DFT results

* TaMoSe4 (C2/m): MS-B86bl calculated band gap 0.00 eV
* Hg1 S3 Te2 Zn4 (R3m, no. 160), (11-20) surface, 8.1 Å thick: HSE06 calculated band gap 2.35 eV
* Co6BSn2 (Fm-3m), (111) surface, 8.6 Å film: HSE06 calculated band gap 0.00 eV
* Ti6InSb2 (P-62m), (10-10) surface, 12.5 Å film: r2SCAN calculated band gap 0.00 eV